First-principles data

Calculations on aluminum substituting for zinc in MgZnSe$_2$ (R$\bar{3}$m, no. 166) (1/7 substitution) with DFT-PBE yield a cell length a of 3.852 Å, a c of 18.89 Å, an average nearest-neighbor distance at the 6-coordinate dopant site of 2.626 Å and a per-atom volume change ΔV/V$_0$ of 0.251 %.
With rev-vdW-DF2, we obtain for Ge2SbGaTe5 (P3m1) a cell length a of 4.200 Å and a c of 16.73 Å.
Calculations on Hf$_2$Ru$_2$AsP (P$\bar{6}$, no. 174) with DFT (LDA) yield a cell length a of 6.375 Å and a c of 7.667 Å.
With DFT-PBEsol, we obtain for hafnium substituting for zirconium in Zr$_2$CSe (R$\bar{3}$m, no. 166) (1/14 substitution) a cell length a of 3.449 Å, a c of 18.74 Å, an average nearest-neighbor distance at the 3-coordinate dopant site of 2.288 Å and a per-atom volume change ΔV/V$_0$ of -0.147 %.
With DFT-PBEsol, we obtain for arsenic substituting for germanium (2-fold site) in SnSi$_3$C$_2$Ge$_2$ (Pmm2, no. 25) (+3% biaxial strain in the (001) plane (indexed on the ordered cell), 1 in 8) a cell length a of 3.222 Å, a unit-cell parameter b of 8.071 Å, a c of 5.302 Å, an average nearest-neighbor distance at the 2-coordinate dopant site of 2.462 Å and a per-atom volume change ΔV/V$_0$ of 0.228 %.
With DFT-PBE, we obtain for ScSi2TaO8 (I-4m2) a cell length a of 6.549 Å and a c of 5.958 Å.
Calculations on Ge substituting for Al in GaAlSb2 (Pmc21) (1 in 8) with DFT-PBEsol yield a cell length a of 4.342 Å, a unit-cell parameter b of 7.537 Å, a c of 7.121 Å, an average nearest-neighbor distance at the 4-coordinate dopant site of 2.698 Å and a per-atom volume change ΔV/V$_0$ of 0.774 %.
Calculations on antimony substituting for selenium (site 3 of 4) in InGa$_3$Se$_4$ (P3m1, no. 156) (-1% equibiaxial strain parallel to (0001), Sb doping level 6.25%) with PBE+D3(BJ) yield a cell length a of 3.795 Å, a c of 16.36 Å, an average nearest-neighbor distance at the 3-coordinate dopant site of 2.838 Å and a per-atom volume change ΔV/V$_0$ of 1.265 %.
With DFT-PBE, we obtain for a slab model of the (100) surface of IrCoGeSi (ca. 14 Å thick, in the ordered crystal's own setting) a cell length a of 4.646 Å, a unit-cell parameter b of 4.780 Å, a mean NN distance of 2.385 Å and a thickness between the outermost atoms of 12.66 Å.
Calculations on a slab model of the (100) surface of magnesium metasilicate (ca. 12 Å thick, in the ordered crystal's own setting) with DFT-PBEsol yield a cell length a of 2.902 Å, a unit-cell parameter b of 5.607 Å, a mean NN distance of 1.710 Å and a thickness between the outermost atoms of 11.94 Å.
Calculations on In$_2$BAs$_3$ (Cm, no. 8) with DFT-PBEsol yield a cell length a of 6.983 Å, a unit-cell parameter b of 11.90 Å, a c of 3.910 Å, a D$_{calc}$ of 5.737 g cm⁻³, a mean NN distance of 2.272 Å and an avg. NN distance (As) of 2.125 Å.
With DFT-PBE, we obtain for As substituting for Si in Ba3Al3SiGe2 (R32) (1 in 4) a cell length a of 7.552 Å, a c of 15.52 Å, an average nearest-neighbor distance at the 3-coordinate dopant site of 2.563 Å and a per-atom volume change ΔV/V$_0$ of -0.035 %.
Calculations on a (11-20) film of TaN (about 7 Å thick) with DFT-PBE yield a cell length a of 2.898 Å, a unit-cell parameter b of 5.110 Å, a mean NN distance of 2.151 Å and a thickness between the outermost atoms of 5.718 Å.
With DFT-PBEsol, we obtain for Sn substituting for As in K3Li3PAs (R3m) (1 in 4) a cell length a of 5.909 Å, a c of 21.94 Å, an average nearest-neighbor distance at the 3-coordinate dopant site of 2.713 Å and a per-atom volume change ΔV/V$_0$ of 2.995 %.
With DFT (LDA), we obtain for K$_3$TaSb$_2$O$_9$ (P$\bar{3}$m1, no. 164) a cell length a of 5.578 Å and a c of 6.831 Å.
With DFT-PBE, we obtain for Hf$_5$ZrN$_6$ (P$\bar{6}$m2, no. 187) a cell length a of 3.156 Å and a c of 16.35 Å.